Simulation summary

Task: estimate the PBE0-D3(BJ) on r2SCAN+rVV10 geometries result for one NO molecule in non-crystalline SiOCN with 11 atom % H (represented by Si$_{40}$O$_{40}$N$_{18}$C$_{10}$H$_{14}$) (remark: not checked against measurements; the glass is a bond-switching model; the search can miss sites where the gas takes an electron or reacts).
Answer: energy of solution at the energetically preferred site (w.r.t. the free gas, negative means bound, median of 5 model cells) -0.31 eV

Q: What does ωB97M-V/SMD//B3LYP-D4 with no outer waters give for [Ga(C$_{2}$H$_{5}$O$_{7}$P$_{2}$)(OH)(H$_{2}$O)$_{2}$]- (solvent: water) (trigonal bipyramidal, singlet, ligand bound by 2 phosphoryl O, protonated at alcohol O and phosphoryl O; ligand, in any protonation state: 1-hydroxyethane-1,1-diphosphonate)?
A: The net atomic charge of gallium from intrinsic atomic orbitals is 1.34 e, the intrinsic atomic orbital charge on the 1-hydroxyethane-1,1-diphosphonate ligand is -2.10 e, the average H2O ligand charge (IAO) is 0.14 e, the IAO partial charge of the OH ligand is -0.52 e and the IAO partial charge of the most positively charged hydrogen atom is 0.434 e.

Task: estimate the rev-vdW-DF2//r2SCAN+rVV10 result for SiPh(OMe)3 adsorbed on α-cristobalite SiO2(101) with 2.4 OSiMe3 and 2.4 OH per nm² (coverage 0.61 per nm², intact) (remark: not checked against measurements; one of several forms of this termination).
Answer: energy of adsorption, negative when adsorption is favorable -0.75 eV

Q: What does r2SCAN+rVV10 give for antipolar orthorhombic (Pbca) HfO2 with Gd on 12.5% of the cation sites and Ta on 12.5% of the cation sites (stress-free, one quasi-random Hf24Gd4Ta4O64 cell) (remark: not checked against measurements)?
A: The energy relative to the polar orthorhombic Pca2_1 phase is -14.8 meV per formula unit.

Q: What does harmonic transition-state theory on r2SCAN+rVV10//rev-vdW-DF2 give for the reaction SiN(C(CH3)(NCH(CH3)2))(CH(CH3)2)* → iPr-amd* + Si* on Co/Si-terminated CoSi(100) (iPr-amd: N,N'-diisopropylacetamidinate) (remark: the same calculation in rev-vdW-DF2 missed its lab check on barriers; no saddle, as the path falls straight to the products; the slab's lower magnetic state isn't used)?
A: The decadic logarithm of the forward rate coefficient in s⁻¹ at 200 °C is 10.1, the decadic logarithm of the forward rate coefficient in s⁻¹ at 300 °C is 10.4, the decadic logarithm of the forward rate coefficient in s⁻¹ at 400 °C is 10.7 and the log₁₀(k_−1/s⁻¹), reverse step, per site with θ = 1 for each reacting adsorbate, T = 300 °C is 6.5.

Task: estimate the r²SCAN result for an O atom (bonded to 1 In, 2 Ga and 1 Zn; 2.70 Å from the defect) at interstitial H (charge -1; as H on metal; nearest metals Ga at 1.6 Å, Zn at 1.8 Å, Ga at 2.9 Å, In at 3.0 Å and Ga at 3.2 Å) in amorphous InGaZnO$_{4}$ (remark: not checked against measurements; a learned potential made the glass; usually not the lowest form at this charge; without the cell's charged background, about 0.2 eV higher per unit of positive charge; with the core hole its sign may differ).
Answer: initial-state ΔBE(O 1s) vs. the O mean in the defect-free film -0.09 eV and initial-state contribution to the O 1s binding energy shift, referenced to the same atom with no defect present -0.46 eV

Q: What does ωB97M-V//ωB97X-D3(BJ) give for gaseous (CF3)2CO (name: hexafluoroacetone)?
A: The proportion of O 2p character in the vertically ionised molecular orbital is 60 %, the proportion of F 2p character in the vertically ionised molecular orbital is 17 %, the proportion of C 2p character in the vertically ionised molecular orbital is 14 %, the proportion of C 2s character in the vertically ionised molecular orbital is 6 % and the RMS radius of the orbital vacated by vertical ionization is 1.6 Å.

Task: estimate the PBEsol + Landauer transport result for S at the Σ3 (112)[1-10] symmetric tilt grain boundary in fcc Rh (interstitial, 5.65 solute atoms per nm²) (remark: the same calculation in r2SCAN missed its lab check on pure metals' clean boundaries; the solute changed the boundary's structure; the functionals differ widely on the added resistance; may not be converged).
Answer: ΔRA relative to the clean boundary 0.087 fΩ m², resistance-area product 0.473 fΩ m², electron reflection coefficient R (mean) 52.1 % and conductance per area from the Landauer formula 1.101 ×10¹⁵ S/m²

Q: What does transition-state theory on ωB97M-V//r2SCAN+rVV10 give for the reaction SiH4(g) → SiH3* + H* (dissociative adsorption; SiH3 goes to the Ge atom and H to the Si atom) at the two atoms of one dimer (bare Si and bare Ge) on otherwise H-passivated Si(001)-2×1 surface (2.36 nm² cell) (remark: r2SCAN+rVV10 missed its lab check on barriers)?
A: The log10 r (r in s⁻¹ per free site), from the gas phase at 1 Torr and 400 °C is 2.4, the log10 r (r in s⁻¹ per free site), from the gas phase at 1 Torr and 600 °C is 2.6, the log10 r (r in s⁻¹ per free site), from the gas phase at 1 Torr and 800 °C is 2.8, the log10 r (r in s⁻¹ per free site), from the gas phase at 1 Torr and 1000 °C is 2.9, the log10[k(400 °C)/s⁻¹], starting from the adsorbed state is 9.0 and the log10[k(600 °C)/s⁻¹], starting from the adsorbed state is 9.7.

Q: What does PBEsol + Boltzmann transport give for Os$_{2}$Al$_{3}$-type Ru$_{2}$Al$_{3}$(110) + 7.7 O/nm² (random deposition, annealed) (mean of 2 samples, 155 Å² surface cell) (remark: the same calculation in r2SCAN missed its lab check on pure metals)?
A: The diffuse scattering fraction 1 - p (0 for specular scattering) is 0.777, the (ρ$_{film}$ − ρ$_{0}$)·t/2 for a thick film with two identical surfaces, averaged over current directions is 38.49 μΩ cm nm, the Δρ·d per surface, thick-film limit, I ∥ [1$\bar{1}$0] is 25.76 μΩ cm nm and the Δρ·d per surface, thick-film limit, I ∥ [001] is 51.22 μΩ cm nm.

Q: What does r²SCAN give for an O atom (bonded to 2 Ga and 1 Zn; 3.47 Å from the defect) at an O vacancy holding one H (charge +1; as H on metal; the missing O was bonded to 3 Ga; nearest metals Ga at 1.8 Å, Ga at 2.0 Å, Ga at 2.2 Å, Ga at 3.1 Å and Zn at 3.1 Å) in amorphous In-Ga-Zn oxide (In:Ga:Zn = 1:4:1) (remark: not checked against measurements; a learned potential made the glass; without the cell's charged background, about 0.2 eV higher per unit of positive charge; with the core hole its sign may differ)?
A: The initial-state ΔBE(O 1s) vs. the O mean in the defect-free film is -0.69 eV and the initial-state contribution to the O 1s binding energy shift, referenced to the same atom with no defect present is -0.06 eV.

Q: What does r²SCAN give for the silicon self-interstitial (Si$_{\mathrm{i}}$) in calcium monosilicide (CaSi) (Cmcm) (remark: not checked against measurements; a lower path may exist; uses lower magnetic states in which it wasn't relaxed)?
A: The migration volume ΔV$_{m}$ along [001] is -5.1 Å^3, the Vineyard attempt frequency along c is 4.0 THz and the magnitude of the imaginary frequency at the saddle point along c is 2.6 THz.

Task: estimate the r²SCAN result for the recoil ejection of H from the surface of H/Si(111) (initially one H atop each surface Si) with 2.6 × 10¹⁴ cm⁻² of added HCl (kick along the outward normal to the H atom, which has 1 H-Si bond to the surface and lies 0.70 Å below the highest atom, 1.15 nm² cell at 0 K) (remark: Bader's method divides the host's own bonds unreliably).
Answer: average net atomic charge (Bader) per Si atom bonded to it before the recoil is applied 1.36 e

Task: estimate the r2SCAN+rVV10//rev-vdW-DF2 result for CH$_{3}$C(N)NH* → CH$_{3}$C(N)N* + H* on Co(0001) (remark: the same calculation in rev-vdW-DF2 missed its lab check).
Answer: transition-state energy relative to the adsorbed reactant 1.46 eV

Task: estimate the r2SCAN+rVV10 result for a full inhibitor layer of butylphosphonic acid (bound by BuPO3H2 + OH* → PC4H10O3* + H2O) on amorphous HfO$_{2}$ film surface with an areal OH density of 6.7/nm² (1.19 nm² cell, 3.3 molecules per nm²) (remark: one patch of a glass that a learned potential made; sensitive to the site; some protons have moved).
Answer: average O-Hf bond length to the surface 2.19 Å, mean Bader charge summed over the atoms of a molecule's largest adsorbed fragment -0.74 e and inhibitor-induced change in the dipole moment of the cell, relative to the uninhibited surface, positive if its positive end points away from the surface -0.09 e Å

Q: What does r²SCAN give for a Ga atom (neighbours O at 1.80, 1.84, 1.89 and 1.91 Å; nearest metal Ga at 2.88 Å; 3.98 Å from the defect) at interstitial H (charge 0; as H on metal; nearest metals Zn at 1.9 Å, Ga at 1.9 Å, Ga at 2.2 Å, Ga at 2.9 Å and Zn at 2.9 Å) in amorphous Ga-Zn oxide (Ga:Zn = 5:1) (remark: a learned potential made the glass; this form is never the stable one in HSE06)?
A: The s-like net spin within the atom's PAW radius is 0.002 electrons, the p-orbital spin population in the atom's PAW sphere is 0.005 electrons and the on-site d spin population (PAW sphere) is 0.003 electrons.

Q: What does CCSD(T)//ωB97X-D3(BJ) give for the gas-phase dissociation SbH2(tBu) → SbH2 + tBu (remark: not checked against measurements)?
A: The bond strength (BDE, 0 K) is 2.09 eV.

Q: What does r2SCAN+rVV10//rev-vdW-DF2 give for the dissociation step *CNH$_{2}$ → *NH$_{2}$ + *C on the Al-terminated (110) facet of Al$_{3}$Ta (remark: the same calculation in rev-vdW-DF2 missed its lab check)?
A: The transition-state energy relative to the adsorbed reactant is 0.85 eV.

Q: What does HSE give for C on O's site in cubic Y2O3 (Ia-3) (remark: the host's gap may be too narrow)?
A: The charge-state transition level (2-/-) referenced to the VBM is 4.13 eV and the charge-state transition level (2-/-) under the CBM is 1.52 eV.

Task: estimate the HSE06 (partly with r2SCAN force constants) + T-matrix and Boltzmann transport result for In on Si's site in beta-Si3N4 (P63/m) (charge -1, no free-carrier scattering, averaged over directions) (remark: the same calculation in r2SCAN missed its lab check on dopants that give free carriers; the defect's scattering is probably a little low; may not be converged in the phonon mesh; this method makes the pure crystal's conductivity far too high; a defect's relative effect may be much too large).
Answer: number density of defects degrading the 300 K lattice thermal conductivity by 10% 1.8e+18 cm^-3 and number density of defects degrading the 300 K lattice thermal conductivity by 50% 3.1e+19 cm^-3

Task: estimate the transition-state theory on r2SCAN+rVV10 result for the reaction Al-O + H2 → Al-H + H-O of one molecule with one Al-O bond in a-Al$_{2}$O$_{3}$ (at one 1.83 Å bond picked for a low transition state and for a low product, with the attacked Al bonded to 5 O, and the leaving O to 3 Al at angles of 118° and 148° to the bond) (remark: not checked against measurements; a learned potential made the glass; other bonds change too; the search is unsure in glasses with a metal; includes a lasting rearrangement of the glass; no tunnelling or back reaction).
Answer: log10 per-bond rate (s⁻¹, equilibrated with 1 bar of gas, 400 °C) 1.7 and log10 per-bond rate (s⁻¹, equilibrated with 1 bar of gas, 900 °C) 3.6

Task: estimate the r2SCAN+rVV10 result for a free-standing (011) film of 8 cation layers cut from polar orthorhombic (Pca21) ZrO2 (polar axis c, 1×2 cell, with 3 × (F⁻ added on the positive face and O replaced by F on the negative face) per 76 Å² cell) (remark: not checked against measurements; it may have no barrier to the lower form; only metastable).
Answer: (d_1,2 − d$_{bulk}$)/d$_{bulk}$ for cation planes numbered from the +P face -18.3 %, (d_2,3 − d$_{bulk}$)/d$_{bulk}$ for cation planes numbered from the +P face 5.7 %, (d_3,4 − d$_{bulk}$)/d$_{bulk}$ for cation planes numbered from the +P face -4.2 %, (d_4,5 − d$_{bulk}$)/d$_{bulk}$ for cation planes numbered from the +P face -0.7 %, (d_5,6 − d$_{bulk}$)/d$_{bulk}$ for cation planes numbered from the +P face -0.3 % and (d_6,7 − d$_{bulk}$)/d$_{bulk}$ for cation planes numbered from the +P face 1.7 %

Q: What does r2SCAN with HSE06 band edges give for ruthenium in an interstitial position (Ru$_{\mathrm{i}}$) in wurtzite zinc oxide (remark: a lower state may be missing; less sure for a partly filled d or f shell; an unsure finite-size correction; the host's gap may be too narrow)?
A: The charge-state transition level (2+/3+) referenced to the VBM is 1.05 eV and the charge-state transition level (2+/3+) under the CBM is 1.49 eV.

Q: What does r2SCAN+rVV10 give for the reaction HI(g) → I(surface) + 1/2 H2(g) on initially bare RuAl(110), after adsorbing 1.0 I per nm² (1.00 nm² cell) (remark: this method missed its lab check; its electronic state is in doubt; r2SCAN+rVV10's magnetism here may be an artefact)?
A: The mean differential reaction energy over the range from zero to this coverage is -2.27 eV.

Q: What does r²SCAN give for an In atom (bonded to 5 O; to 6 O without the defect; 3.90 Å from the defect) at an O vacancy holding one H (charge +1; as H on metal; the missing O was bonded to 1 In, 1 Ga and 2 Zn; nearest metals Ga at 1.7 Å, In at 2.2 Å, Zn at 2.9 Å, Zn at 3.0 Å and Zn at 3.0 Å) in amorphous In-Ga-Zn oxide (In:Ga:Zn = 3:1:2) (remark: not checked against measurements; a learned potential made the glass; includes a lasting rearrangement of the glass; without the cell's charged background, about 0.2 eV higher per unit of positive charge; with the core hole its sign may differ)?
A: The initial-state ΔBE(In 1s) vs. the In mean in the defect-free film is -0.03 eV and the initial-state contribution to the In 1s binding energy shift, referenced to the same atom with no defect present is 0.04 eV.

Q: What does PBE0-D3(BJ)/SMD//B3LYP-D4 give for the aqueous reaction H15FSi10 (SMILES F[Si]12[SiH2][SiH]3[SiH2][SiH]([SiH2][SiH]([SiH2]3)[SiH2]1)[SiH2]2) + H2O2 → H15FOSi10 (SMILES F[Si]12O[SiH2][SiH]3[SiH2][SiH]([SiH2][SiH]([SiH2]3)[SiH2]1)[SiH2]2) + H2O (undissociated molecules at 1 mol/L in pure water, no explicit solvent) (remark: checked against only a few measurements)?
A: The Δ$_{r}$G(25 °C) is -473.5 kJ mol⁻¹.

Q: What does r²SCAN give for Ca$_{2}$In (Pnma) (r2SCAN structure, axes b < a < c)?
A: The G/A (ballistic) across (001) is 0.140 ×10¹⁵ S/m², the G/A (ballistic) across (100) is 0.206 ×10¹⁵ S/m², the G/A (ballistic) across (010) is 0.217 ×10¹⁵ S/m², the G/A (ballistic) across (110) is 0.206 ×10¹⁵ S/m², the G/A (ballistic) across (101) is 0.181 ×10¹⁵ S/m² and the G/A (ballistic) across (011) is 0.200 ×10¹⁵ S/m².

Task: estimate the r²SCAN result for an O atom (bonded to 3 Ga at 1.86 to 1.92 Å) in amorphous Ga$_{2}$O$_{3}$ (defect-free, quenched sample 1) (remark: such values missed their lab check; a learned potential made the glass).
Answer: oxygen-17 quadrupolar coupling C_Q 4.82 MHz and EFG tensor asymmetry 0.29

Task: estimate the rev-vdW-DF2 result for TiBr$_{4}$ adsorbed on the Si-terminated (111) face of C54-type TiSi$_{2}$ after preadsorption of 8.8 Br atoms per nm² (1.36 nm² cell) (remark: this method missed its lab check on clean surfaces; the surface itself rearranges; it may split as it lands; an adsorbed state may be short-lived; the layer has a lower arrangement that the search missed; the search may have missed a lower arrangement of the layer; may include a further rebuilding of the surface; the layer is metastable; it binds differently on the clean surface).
Answer: shift in adsorption energy vs. the clean surface (positive if weaker) 0.52 eV

Task: estimate the transition-state theory on r2SCAN+rVV10 result for the reaction Mo(NtBu)2(NMe2)2 → Mo(NtBu)2(NMe2)* + NMe2* (Mo(NtBu)2(NMe2)2 = bis(tert-butylimido)bis(dimethylamido)molybdenum) at a full inhibitor layer of pyridine (bound by pyridine → C5H4N* + ½ H2; 4.7 per nm²) on clean W(110) surface (1.48 nm² cell, gas at 10 Pa) (remark: not checked against measurements; a structure isn't fully relaxed; from a constrained structure, not a true saddle; the final products' energy is unknown; with estimated vibrations).
Answer: lg(r$_{net}$ / s⁻¹) per site, competing pathways excluded, T = 150 °C -83.8, lg(r$_{net}$ / s⁻¹) per site, competing pathways excluded, T = 250 °C -69.0 and lg(r$_{net}$ / s⁻¹) per site, competing pathways excluded, T = 350 °C -59.0

Q: What does rev-vdW-DF2 give for a single P-for-Si substitution 0.3 Å under the mixed Ni–Si termination of NiSi(111) (axes b < a < c)?
A: The height h of P above the top atoms of the bare surface is -0.26 Å, the shift of P from its lattice site is 0.05 Å, the distance from the phosphorus atom to its nearest nickel neighbor is 2.19 Å, the distance from the phosphorus atom to its nearest silicon neighbor is 2.60 Å, the Bader net atomic charge Q(P) is -0.28 e and the largest host-lattice atomic displacement u$_{max}$ is 0.06 Å.

Q: What does G0W0 from r2SCAN + r2SCAN relaxation energies give for In on Te's site in alpha-TeO2 (P41212) (remark: the host's gap may be too narrow; the carriers probably lie mostly on the host's atoms; not converged with the cell's size; not checked against measurements)?
A: The charge-state transition level (3-/-) referenced to the VBM is 3.41 eV.